DFT results

Q: What does r2SCAN+rVV10 give for orthorhombic K2PdSe2 (space group Immm)?
A: The band-gap shift per unit pressure is 18.2 meV/GPa, the calculated volume deformation potential of the band gap aV is -0.60 eV, the calculated volume deformation potential of the minimum direct band gap is -1.08 eV and the bulk modulus is 33.1 GPa.